DFT results

DFT (r2SCAN) gives the (100) AuCdSb surface (F-43m) a surface energy per unit area of 0.5 J m⁻².